At the r²SCAN level, the (110) face of ZrRuCoGa (F-43m, no. 216) (8.6 Å slab) shows a surface energy of 2.16 J/m2.
At the DFT-LDA level, a neutral In antisite on the As site (InAs) (site 3 of 3) in ordered In0.5Ga0.5As0.5Sb0.5 (Pmm2, no. 25) (simulation box of 24 atoms) (remark: doubtful) shows a net spin moment of the cell of 0.000 μB.
At the r²SCAN+D3(BJ) level, substitutional Bi on the Sn site (BiSn) (site 2 of 2) in ordered Zr0.5Ti0.5SnSe4 (P3m1, no. 156) (substitution level 1/6) shows a lattice constant a of 3.772 Å, a lattice constant c of 24.62 Å, a mean distance from the doped site to its 6 nearest neighbours of 2.827 Å and a change in volume per atom of 0.862 %.
According to r²SCAN, a neutral W-on-Mn antisite (8-fold site) in Ti2WMn3 (P4/mmm) (24-atom cell) has a mean outward shift of the defect site's first shell of neighbours of 0.043 Å and a largest shift of a host atom of 0.049 Å.
According to DFT-LDA, the (11-20) face of Sc2PBi (R3m, no. 160) (3.7 Å slab) (remark: doubtful: it includes the strain energy of another functional's geometry) has a surface energy of 1.02 J/m2.
At the HSE level, a film with its surfaces parallel to the (100) planes of TlInSe (~11 Å thick, indexed on the ordered crystal's axes, outermost Tl replaced by Cs) shows a calculated band gap of 0.59 eV.
At the PBEsol+DMFT level, the (100) face of YFe2BSi (I4mm, no. 107) (3.7 Å slab) shows a largest lasting moment of a d shell in the paramagnet of 1.965 μB and a largest instantaneous moment of a d shell of 2.404 μB.
At the HISS level, substitutional C on the B site (CB) in YB6 (Pm-3m, no. 221) (substitution level 1/24) shows a density of states within about 0.4 eV of the Fermi level of 0.105 states/eV per atom.
At the HSE level, the (010) face of Bi2Se2Te (Immm, no. 71) (8.7 Å slab) shows an ionization energy of 5.65 eV.
According to SevenNet-0 (machine-learned potential), the neutral Se vacancy (VSe) (next to 4 Hg) in CdHg5Se2Te4 (Cm, no. 8) (36-atom supercell, referenced to the pure elements) has a formation energy of 0.95 eV.
According to MS-PBEl, a 2D sheet of CaGe2As2 (R-3m, no. 166) (1L) has an electron affinity of 3.57 eV.
At the WC level, Hf5W (Cmmm, no. 65) shows a density of states within about 0.4 eV of the Fermi level of 1.132 states/eV per atom.